Simulation summary

trigonal CsRb3K2As2 [P3m1, #156] (-1% uniaxial strain along [0001]) was studied in PBEsol, where its atomic volume equals 40.1 Å^3/atom.